Calculated properties

Calculations on SnSc<sub>5</sub> (Cmcm, no. 63) with r2SCAN yield an energy of formation of -0.3 eV/atom.